Computed values

crystal, symmetry, system, method, remark, result
AlGa₃O₆, Cm, -, PBE, -, volume 11 Å³ per atom
BaAl₂Si₂, Pnma, "(010)-oriented surface, 6.4 Å slab", WC, doubtful: it includes the strain energy of another functional's geometry, surface energy 1.0 J/m²
Ti3Pd5, P4/mmm, "(110) surface, 7.0 Å film", r2SCAN, -, calculated band gap 0.0 eV
Ge₂Si₃C₃Sn₂, R3m, "(112̄0)-oriented surface, 7.3 Å slab", PBE, -, ionization potential 4.5 eV